Q: What does r²SCAN+rVV10 give for the reaction SiH2Cl* → SiH2* + Cl* (decomposition of an adsorbed fragment; the group's Cl moves to a surface Ge atom that is three or more bonds from its site, and its Si atom bonds to a surface Ge atom that is two bonds from its site) at the two atoms of one dimer (Ge-SiH2Cl and Ge-Cl) on otherwise clean Ge(001)-2×1 at ε∥ = +1.5% (2.64 nm² surface cell)?
A: The transition-state interatomic distance of the Cl–Ge bond made in the reaction is 2.41 angstrom, the transition-state interatomic distance of the Si–Ge bond made in the reaction is 2.91 angstrom, the transition-state interatomic distance of the Si–Cl bond broken in the reaction is 2.66 angstrom and the lower bound on the imaginary vibrational wavenumber of the transition state is 198 cm-1.

Task: estimate the rev-vdW-DF2 result for the band of the antisymmetric C-H stretch of CH2 bonded to C and N (the lower in wavenumber of 2 such; one mode per cell) at the reacting site before the step (O)2Hf(NEtMe)2* + H2O → (O)2Hf(NEtMe)(OH)* + HNEtMe (earlier: Hf(NEtMe)4 binds at O-H and loses NEtMe as HNEtMe, then the grafted group loses NEtMe as HNEtMe to another O-H) on amorphous SiO2 with 4.1 OH per nm² (1.5 nm² cell) (remark: such values missed their lab check in r2SCAN+rVV10; one small patch, and a learned potential made the glass).
Answer: harmonic normal-mode frequency 2858 cm-1

Q: What does ωB97M-V//r²SCAN+rVV10 give for MoF<sub>6</sub>/InP(110), clean surface (molecular adsorption, coverage 0.68 nm⁻²) (remark: the same calculation in r2SCAN+rVV10 missed its lab check)?
A: The adsorption energy, negative when adsorption is favourable is -1.06 eV.

Q: What does rev-vdW-DF2 give for a single Re adatom supported on a MoS<sub>2</sub> monolayer sheet (remark: the same calculation in r2SCAN+rVV10 missed its lab check on metal adatoms; the adatom is metastable, as it's lower once it enters or rearranges the surface)?
A: The adsorption energy relative to the free atom (negative = bound) is -2.231 eV.

Q: What does r²SCAN+rVV10 give for a C atom (in C7H9; bonded to 3 C) of the adsorbed product of the step Ru(EtCp)2 → Ru(EtCp)* + EtCp* on (111) surface of iridium with 25% of its fcc hollows occupied by oxygen in a 2×2 superstructure (adsorbate coverage of 0.98 per nm²) (remark: the product may have lower forms)?
A: The shortest C–C bond length is 1.40 angstrom, the largest bond length d(C–C) is 1.49 angstrom and the z coordinate relative to the highest non-hydrogen atom of the slab without adsorbate is 1.9 angstrom.

Q: What does optB88-vdW//rev-vdW-DF2 give for NH2NH adsorbed on Ru(0001) precovered with 1.3 hfac per nm² (1.59 nm² cell, hfac: hexafluoroacetylacetonate) (remark: the same calculation in rev-vdW-DF2 missed its lab check on clean surfaces; the clean surface's cell may differ in width)?
A: The change in adsorbate binding energy from the clean surface (positive = weakened, negative = strengthened) is -0.45 eV.

Task: estimate the r²SCAN ΔSCF result for a vacancy of Se next to interstitial H in zinc-blende ZnSe in F-43m (charge -1, atom: Zn with 1 Zn at 2.44 Å and 3 Se at 2.54 to 2.87 Å, 1.9 Å from the defect) (remark: such values missed their lab check, which had only other elements).
Answer: change in zinc 2p binding energy from its perfect-crystal value -0.84 eV, Zn 2p BE shift due to initial-state effects, relative to the perfect lattice -0.73 eV and screening contribution to the Zn 2p binding-energy shift with respect to the pristine crystal -0.11 eV

Q: What does r2SCAN give for B on Si's site next to O on C's site in 4H-SiC in P63mc (4H polytype, charge +1, Cs symmetry, local vibrational mode: the highest of 2, mostly of atoms other than the defect's B and O, in a phonon gap) (remark: its lab check passed, but had no case like this)?
A: The Δω<sub>harm</sub> (¹¹B→¹⁰B at defect B) is 1.1 cm-1.

Task: estimate the PBEsol result for Zr-doped Sr<sub>5</sub>Ti<sub>4</sub>O<sub>13</sub> (Ruddlesden-Popper phase, 1 Ti replaced per 2 formula units) (stress-free, space group P1, the ideal Ruddlesden-Popper cell's axes a ≤ b, single domain at 0 K and fixed strain) (remark: the same calculation in r2SCAN+rVV10 missed its lab check; functionals disagree on whether it's polar; the cell is polar, so this may be a frozen ferroelectric's response).
Answer: mean static dielectric constant ε<sub>0</sub> 220, ε<sub>a</sub>(0) 299, static dielectric constant along b 302 and static relative permittivity along the c axis 59.7

Q: What does PBEsol give for Be solute atom at the Σ9 (114) symmetric tilt grain boundary about the [1-10] axis in body-centred cubic Mo (Γ = 1/0.84 atoms/nm²) (remark: only its sign in r2SCAN was checked against measurements)?
A: The solute-induced change in the work of separation per solute atom in the Rice-Wang model, solute staying where cleavage leaves it (negative = embrittling) is -0.24 eV.

Task: estimate the r2SCAN result for an O atom (bonded to 1 In and 2 Zn; to 2 In and 2 Zn without the defect; 2.76 Å from the defect) at interstitial H (charge +1; as a hydroxyl; nearest metals Zn at 2.4 Å, In at 2.5 Å, Zn at 2.5 Å, In at 2.6 Å and Zn at 2.7 Å) in amorphous In-Ga-Zn oxide (In:Ga:Zn = 1:1:4) (remark: not checked against measurements; a learned potential made the glass; includes a lasting rearrangement of the glass; without the cell's charged background, about 0.2 eV higher per unit of positive charge; with the core hole its sign may differ).
Answer: initial-state chemical shift of the O 1s binding energy from its mean in the defect-free film -0.10 eV and initial-state O 1s core-level binding energy shift relative to the same atom in the defect-free structure 0.08 eV

Task: estimate the HSE06 (relaxed in HSE06) result for O interstitial in amorphous In-Zn-O (In:Zn = 5:1) (site where it relaxes to a peroxide ion at charge 0, O bonded to Zn (2.02 Å), Zn (2.04 Å), In (2.26 Å) and its partner O to In (2.14 Å), In (2.15 Å)) (remark: a learned potential made the glass; not checked against measurements, and a related check on crystals missed; the RPA puts such levels lower in energy; one site in one model; includes a lasting rearrangement of the glass).
Answer: (0/−2) level's depth below the conduction band minimum 0.55 eV

Q: What does ωB97M-V/SMD//B3LYP-D4 give for the aqueous cleavage of the Si-Ge bond of SiH-Ge at a corner of a ten-atom cage cut from silicon and capped with H, as on a (111) face, with Si elsewhere (a cluster model of SiGe) by F⁻ (3 additional explicit water molecules, 1 M etchant, associative mechanism) (remark: this method missed its lab check; the change with temperature is unreliable; ωB97M-V's barriers for Ge and SiGe are far above those from measured etch rates)?
A: The ΔG‡(80 °C, largest rise from reactants or any earlier minimum) is 102.6 kJ mol⁻¹ and the log10 of the Eyring rate constant per bond (s⁻¹) at 80 °C and 1 M etchant is -2.3.

Task: estimate the r²SCAN+rVV10//rev-vdW-DF2 result for O<sub>3</sub>* on Rh(211) with C5H5 preadsorbed at 1.7 nm⁻² (surface cell area 1.78 nm²) (remark: the same calculation in rev-vdW-DF2 missed its lab check on clean surfaces; an adsorbed state may be short-lived; it may split as it lands; the search may have missed a lower arrangement of the layer; the slab's lower magnetic state isn't used).
Answer: surface binding energy of the adsorbate, E<sub>b</sub> (negative if bound) -3.56 eV

Task: estimate the r2SCAN result for ferroelectric orthorhombic HfO<sub>2</sub> (space group Pca21) with 3.12% of the anion sites occupied by S (uniform P → −P switching, polar ↔ spacer layer conversion, unstressed Hf<sub>32</sub>O<sub>62</sub>S<sub>2</sub> cell) (remark: the same calculation in r2SCAN+rVV10 missed its lab check; real films switch at far lower fields).
Answer: intrinsic coercive field for forward switching, from the steepest slope of the energy path 18.9 MV/cm and homogeneous-switching coercive field from the path's steepest slope, backward 17.8 MV/cm

Task: estimate the r2SCAN result for GeTe in R3m (polar rhombohedral structure, in biaxial tension in (11-20), equal strains in the plane, free along its normal).
Answer: stored elastic energy when biaxially strained by 0.8% 0.9 meV/atom, stored elastic energy when biaxially strained by 2% 4.8 meV/atom, stored elastic energy when biaxially strained by 4% 17.1 meV/atom and stored elastic energy when biaxially strained by 6% 35.1 meV/atom

Task: estimate the r²SCAN+rVV10 result for the reaction O-H* + AlEt3 → O-AlEt2* + C2H6 (first ligand exchange) on non-crystalline InGaZnO<sub>4</sub> bearing 6.9 surface OH groups per nm² (1.16 nm² supercell) (remark: not checked against measurements; one patch of a glass that a learned potential made).
Answer: E<sub>ads</sub> before reaction (negative = bound) -2.12 eV, energy of the separated products relative to the separated reactants -3.28 eV, reaction energy from isolated reactants to adsorbed products (before desorption) -3.69 eV and desorption energy of the gas-phase product 0.42 eV

Task: estimate the r2SCAN result for Zn<sub>2</sub>SnO<sub>4</sub> (P<sub>4122</sub>) with 25% of the Sn sites occupied by Sb (3.1×10²¹ cm⁻³) (periodic dopants in charge state q = 0, undoped lattice parameters from r2SCAN, w/o SOC) (remark: not checked against measurements).
Answer: Fermi-surface band velocity as a fraction of the undoped band's, corrected for folding by the dopant superlattice 0.93, unfolded-band spectral weight at k<sub>F</sub> 81 %, Sb character of the band at the Fermi surface 21 % and contribution of the replaced host atom to the band at the Fermi surface before doping 5.5 %

Q: What does harmonic transition-state theory on r²SCAN+rVV10//rev-vdW-DF2 give for the elementary step Zn(C<sub>2</sub>H<sub>5</sub>)<sub>2</sub>F* + * → Zn(C<sub>2</sub>H<sub>5</sub>)<sub>2</sub>* + F* on W(110) (remark: the same calculation in rev-vdW-DF2 missed its lab check on barriers; an adsorbate has partly split; further bonds break past the saddle)?
A: The log10 of the forward rate constant in s⁻¹ at 200 °C is 12.0, the log10 of the forward rate constant in s⁻¹ at 300 °C is 12.2 and the log10 of the forward rate constant in s⁻¹ at 400 °C is 12.3.

Task: estimate the r²SCAN + one-dimensional multiphonon theory with HSE06 coupling result for the B–Si complex (B<sub>Si</sub>–Si<sub>i</sub>) in Si (total magnetic moment 1 μB for q = 0 and 0 μB for q = -1) (remark: one charge is never the lowest (negative U); such values missed their lab check badly, and real capture can be far faster).
Answer: electron-capture cross section of the 0 charge state at 300 K, direct multiphonon process 2e-14 cm²

Task: estimate the optB86b-vdW on r²SCAN geometries result for Li hopping between interstitial positions in IrO<sub>2</sub> in P4<sub>2</sub>/mnm (remark: not checked against measurements).
Answer: migration energy along [001] 0.20 eV, barrier to long-range 3D migration 2.00 eV and formation energy of the highest transition state for Li migration, referenced to bulk Li -1.08 eV

Q: What does PBEsol on r²SCAN geometries give for Ga on Ta's site in TaC in Fm-3m (rich limits set by the pure elements or spontaneous vacancies, ignoring other compounds) (remark: not checked against measurements)?
A: The heat of solution of bulk gallium at the Ta-rich limit is 2.97 eV and the heat of solution of bulk gallium at the C-rich limit is 2.54 eV.

Task: estimate the LAK on r²SCAN geometries result for an In atom (bonded to 5 O and 1 H; to 6 O without the defect; 2.19 Å from the defect) at an O vacancy holding two H (charge 0; as two H on metals; the missing O was bonded to 1 Ga and 3 Zn; nearest metals Zn at 1.9 Å, Zn at 2.0 Å, Zn at 2.5 Å, Ga at 3.2 Å and Zn at 3.3 Å) in amorphous In-Ga-Zn-O (In:Ga:Zn = 2:1:3) (remark: such values missed their lab check, which had only other elements; a learned potential made the glass).
Answer: indium-115 quadrupolar coupling C_Q -316 MHz

Task: estimate the PBEsol on HSE06 geometries result for F on O's site next to F on O's site in HfZrO4 in Pc (polar orthorhombic phase, Hf and Zr in alternate (001) planes, charge -1, spin 1/2, on the O site with 1 Hf and 2 Zr at a mean 2.11 Å and the O site with 1 Hf and 2 Zr at a mean 2.11 Å, about C1 symmetry, nucleus: Zr with 6 O at 2.09 to 2.55 Å and 1 F at 2.14 Å, 3.31 Å from the atom with the most spin) (remark: this charge is never the stable one).
Answer: ∫(ρ↑ − ρ↓) dV over the atom's Voronoi cell 0.199 electrons

Q: What does r²SCAN+rVV10 give for a surface N atom (bonded to 3 Ga, and to Zr of the adsorbate; 0.1 Å below the adsorbate-free surface's top heavy atom; one of 2 alike) beside intact adsorbed ZrCl4 on GaN(10-10) (clean surface) (adsorbate coverage of 1.01 per nm²)?
A: The smallest bonded N–Ga distance is 1.94 angstrom, the maximum bond distance r<sub>max</sub>(N–Ga) is 1.99 angstrom and the N(surface)-Zr(adsorbate) bond distance is 2.10 angstrom.

Q: What does r2SCAN give for a Ga atom (bonded to 4 O; 4.00 Å from the defect) at interstitial H (charge -1; as H on metal; nearest metals In at 1.7 Å, In at 2.7 Å, In at 2.9 Å, In at 3.3 Å and In at 3.4 Å) in indium gallium oxide (amorphous, 2 In per 1 Ga) (remark: such values missed their lab check; a learned potential made the glass; usually not the lowest form at this charge; includes a lasting rearrangement of the glass)?
A: The ⁷¹Ga C_Q is 25.8 MHz and the quadrupolar asymmetry is 0.69.

Task: estimate the HSE06 result for As on Bi's site in BiSbTe3 in P2/m (an ordered alloy).
Answer: closest arsenic–tellurium distance, charge state 0 2.72 angstrom and As off-site displacement, q = 0 0.04 angstrom

Task: estimate the RPBE on rescaled r²SCAN geometries result for an additional S atom in a-MoN (mean over sampled cells, zero-point vibrations neglected) (remark: not checked against measurements; an unconverged hop may be higher; leaves out a cell with no converged saddle; for H in metallic glasses such barriers are mostly above the measured ones; a learned potential made the glass).
Answer: per-atom permeation barrier with respect to gaseous triplet S<sub>2</sub> 2.79 eV

Task: estimate the r²SCAN+rVV10//rev-vdW-DF2 result for the reaction Al(CH3)3* → Al(CH3)2* + CH3* on Al/Ir-terminated IrAl(110) precovered with 7.8 CH3 per nm² (1.02 nm² cell) (remark: the same calculation in rev-vdW-DF2 missed its lab check on clean surfaces' barriers; the surface itself rearranges; the layer rearranges into a higher form than its reference, and a lower one may exist; getting through the layer probably has a higher barrier; no saddle was found on the path).
Answer: top of the proposed energy profile, with the gas-phase reactant as the zero of energy 0.95 eV

Task: estimate the r2SCAN result for an H atom (neighbours Zn at 1.66 Å (which has 3 O), Zn at 1.76 Å (3 O); nearest O at 2.67 and 2.84 Å) at an O vacancy holding one H (charge 0; as H on metal; the missing O was bonded to 1 Ga and 3 Zn; nearest metals Zn at 1.8 Å, Zn at 2.0 Å, Ga at 2.2 Å, Zn at 2.5 Å and Zn at 3.2 Å) in amorphous In-Ga-Zn-O (In:Ga:Zn = 1:3:6) (remark: not checked against measurements; a learned potential made the glass; this form is never the stable one in HSE06).
Answer: isotropic hyperfine constant A<sub>iso</sub> of ¹H 65.3 MHz, principal hyperfine parameter A<sub>ii</sub> of ¹H (smallest in magnitude) 61.8 MHz, second-strongest principal hyperfine coupling to the hydrogen-1 nucleus 62.1 MHz and principal ¹H hyperfine coupling constant of greatest magnitude 72.0 MHz

Q: What does r²SCAN-D4/SMD//B3LYP-D4 give for the aqueous oxidation of the Si-C bond of Si(OH)2F-CH3 (a cluster model of a low-k organosilicate) by H2O2 (3 further explicit waters, etchant at 1 mol/L, multistep oxidation) (remark: this method missed its lab check)?
A: The ΔG‡(25 °C, largest rise from reactants or any earlier minimum) is 105.0 kJ mol⁻¹ and the log10 of the Eyring rate constant per bond (s⁻¹) at 25 °C and 1 M etchant is -5.6.

Q: What does r2SCAN give for a Zn atom (bonded to 4 O; 3.34 Å from the defect) at interstitial H (charge -1; as a hydroxyl; nearest metals Zn at 2.3 Å, Zn at 2.5 Å, Zn at 2.7 Å, In at 2.7 Å and In at 2.7 Å) in amorphous In-Zn oxide (In:Zn = 1:3) (remark: such values missed their lab check; a learned potential made the glass; it may ionize in a larger cell; metals trap two of the electrons, and in HSE06 such forms are almost never as stable as charge +1)?
A: The ⁶⁷Zn quadrupole coupling constant (C_Q) is -24.1 MHz and the quadrupolar asymmetry is 0.74.